near-interface Sc_Hf in an a-HfO2/a-InGaZn4O7 stack, 0.7 Å into the amorphous HfO2 from interface 1, at a site bonded to 5 O by HSE06 hybrid DFT (remark: one site in one model; involves a charge at which the stack's own anions bond to each other; this method missed its lab check; includes rebonding) → mass-weighted displacement ΔQ between the charge states (+1/-1) 12.9 amu^½ Å
β-trisilicon tetranitride in #176, P_Si-Ge_Si pair, net spin 1 μB at charge 0 and 0 μB at charge -1, in a metastable form at charge 0 by HSE06 hybrid DFT (remark: one charge is never the lowest (negative U); it has rearranged away from the named sites) → mass-weighted displacement ΔQ between the charge states (0/-1) 8.58 amu^½ Å, largest displacement of an atom between the charge states (0/-1) 1.40 Å
interstitial O near the interface of SiO2 on Si(001) (model 2), 5.7 Å into the amorphous SiO2 from interface 2, bonded to 1 O + 1 Si at charge 0, bonded to 2 Si at charge -2 by HSE06 hybrid DFT (remark: one site in one model; this method missed its lab check; includes rebonding) → mass-weighted displacement ΔQ between the charge states (0/-2) 15.0 amu^½ Å
alpha-aluminium oxide, point defect Sc_Al, net spin 1 μB at charge +1 and 0 μB at charge 0 by HISS → mass-weighted displacement ΔQ between the charge states (+1/0) 1.98 amu^½ Å, largest displacement of an atom between the charge states (+1/0) 0.23 Å
oxygen interstitial close to the amorphous HfO2/amorphous Al2O3 interface, 5.5 Å into the amorphous Al2O3 from interface 1, bonded to 1 Al + 1 O at charge +1, bonded to 3 Al at charge -2 by HSE06 hybrid DFT (remark: one site in one model; a metastable level; this method missed its lab check; includes rebonding) → mass-weighted displacement ΔQ between the charge states (0/-1) 13.9 amu^½ Å
Si-site vacancy in the interface region of SiO2 on a 4H-SiC(1-100) substrate, 2.8 Å into the 4H-SiC from interface 1, at a site bonded to 4 C by HSE06 hybrid DFT (remark: one site in one model; the defect moves or rebonds away from this site; this method missed its lab check; includes rebonding) → mass-weighted displacement ΔQ between the charge states (+1/-1) 9.8 amu^½ Å
wurtzite AlN in P63mc, C on Al's site, net spin 0 μB at charge +1 and 1 μB at charge 0 by HISS → mass-weighted displacement ΔQ between the charge states (+1/0) 3.74 amu^½ Å, largest displacement of an atom between the charge states (+1/0) 0.62 Å
antiferrodistortive strontium titanium oxide, point defect Cu_Ti, net spin 1 μB at charge +2 and 0 μB at charge +1 by DD-r2SCAN (remark: depends on the cell's size; may include a distortion of the host itself) → mass-weighted displacement ΔQ between the charge states (+2/+1) 3.28 amu^½ Å, largest displacement of an atom between the charge states (+2/+1) 0.25 Å
Cu2O in Pn-3m, N on O's site, net spin 2 μB at charge +1 and 1 μB at charge 0 by HISS → mass-weighted displacement ΔQ between the charge states (+1/0) 3.06 amu^½ Å, largest displacement of an atom between the charge states (+1/0) 0.17 Å
4H-carborundum, Cl_C-C_Si pair, on the hexagonal site of C and the quasi-cubic site of Si, net spin 1 μB at charge +2 and 0 μB at charge +1, in a metastable form at charge +2 by HISS → mass-weighted displacement ΔQ between the charge states (+2/+1) 1.19 amu^½ Å, largest displacement of an atom between the charge states (+2/+1) 0.22 Å
wurtzite gallium(III) nitride, H_i-O_N pair, net spin 0 μB at charge +2 and 1 μB at charge +1, in a metastable form at charge +2 by HSE06 hybrid DFT (remark: one charge is never the lowest (negative U); the pair isn't bound at some charges) → mass-weighted displacement ΔQ between the charge states (+2/+1) 3.88 amu^½ Å, largest displacement of an atom between the charge states (+2/+1) 0.40 Å
rutile stannic oxide in #136, point defect Mn_Sn, net spin 3 μB at charge 0 and 4 μB at charge -1 by HISS → mass-weighted displacement ΔQ between the charge states (0/-1) 1.83 amu^½ Å, largest displacement of an atom between the charge states (0/-1) 0.21 Å
InGaZnO4 (indium gallium zinc oxide) in #10, Sn_Ga-Li_Zn pair, with its cations ordered, net spin 1 μB at charge +1 and 0 μB at charge 0 by HISS → mass-weighted displacement ΔQ between the charge states (+1/0) 3.09 amu^½ Å, largest displacement of an atom between the charge states (+1/0) 0.18 Å
monoclinic HfO2 in P21/c, In on Hf's site next to interstitial H, net spin 0 μB at charge 0 and 1 μB at charge -1 by DD-r2SCAN (remark: one charge is never the lowest (negative U)) → mass-weighted displacement ΔQ between the charge states (0/-1) 2.48 amu^½ Å, largest displacement of an atom between the charge states (0/-1) 0.20 Å
2H-molybdenum(IV) sulfide, point defect Ti_Mo, net spin 0 μB at charge 0 and 1 μB at charge -1 by r2SCAN meta-GGA → mass-weighted displacement ΔQ between the charge states (0/-1) 0.24 amu^½ Å, largest displacement of an atom between the charge states (0/-1) 0.01 Å
α-calcium difluoride, point defect Na_Ca, net spin 2 μB at charge +1 and 1 μB at charge 0 by HSE06 hybrid DFT → mass-weighted displacement ΔQ between the charge states (+1/0) 4.36 amu^½ Å, largest displacement of an atom between the charge states (+1/0) 0.52 Å
zinc-blende indium(III) phosphide in #216, point defect Ni_In, net spin 3 μB at charge 0 and 2 μB at charge -1 by HSE06 hybrid DFT → mass-weighted displacement ΔQ between the charge states (0/-1) 2.15 amu^½ Å, largest displacement of an atom between the charge states (0/-1) 0.16 Å
interstitial O near the interface of Al2O3 on 4H-SiC(0001), 0.4 Å into the amorphous Al2O3 from interface 2, the C face, (000-1), of 4H-SiC against Al2O3, bonded to 3 Si at charge +2, bonded to 2 Al + 1 C at charge -2 by HSE06 hybrid DFT (remark: one site in one model; a metastable level; includes a wider rearrangement of the stack; the defect moves or rebonds away from this site; this method missed its lab check; includes rebonding) → mass-weighted displacement ΔQ between the charge states (0/-2) 21.6 amu^½ Å
anatase TiO2 in I41/amd, Mg on Ti's site, net spin 1 μB at charge -1 and 0 μB at charge -2 by HSE06 hybrid DFT (remark: one charge is never the lowest (negative U)) → mass-weighted displacement ΔQ between the charge states (-1/-2) 2.63 amu^½ Å, largest displacement of an atom between the charge states (-1/-2) 0.22 Å
diamond cubic Si in Fd-3m, As on Si's site next to interstitial Cl, net spin 1 μB at charge +1 and 0 μB at charge 0, in a metastable form at charge +1 by HISS (remark: it has rearranged away from the named sites; one charge is never the lowest (negative U)) → mass-weighted displacement ΔQ between the charge states (+1/0) 3.06 amu^½ Å, largest displacement of an atom between the charge states (+1/0) 0.30 Å
HfZrO4 (hafnium zirconate) in #7, point defect Al_Zr, net spin 1 μB at charge 0 and 0 μB at charge -1 by HSE06 hybrid DFT (remark: the same atoms are lower as another defect) → mass-weighted displacement ΔQ between the charge states (0/-1) 3.21 amu^½ Å, largest displacement of an atom between the charge states (0/-1) 0.21 Å
zinc-blende GaP in F-43m, Pd on Ga's site, net spin 1 μB at charge -2 and 0 μB at charge -3 by HSE06 hybrid DFT → mass-weighted displacement ΔQ between the charge states (-2/-3) 2.19 amu^½ Å, largest displacement of an atom between the charge states (-2/-3) 0.09 Å
H interstitial near the Ge(001) interface with HfO2, 0.4 Å into the Ge from interface 2, the lower (001) face of Ge against HfO2, bonded to 1 O at charge +1, bonded to 1 O at charge -1 by HSE06 hybrid DFT (remark: one site in one model; one charge is only metastable; its rebonding leaves an atom further out short of a bond; its depth differs with its charge; this method missed its lab check; includes rebonding) → mass-weighted displacement ΔQ between the charge states (+1/0) 9.2 amu^½ Å
H_i near the interfaces of the HfO2/SiO2/Si(110) stack, 1.2 Å into the Si from interface 1, the upper (110) face of Si against SiO2, bonded to 1 O at charge +1, bonded to 1 Si at charge -1 by HSE06 hybrid DFT (remark: one site in one model; its depth differs with its charge; this method missed its lab check; includes rebonding) → mass-weighted displacement ΔQ between the charge states (+1/-1) 9.2 amu^½ Å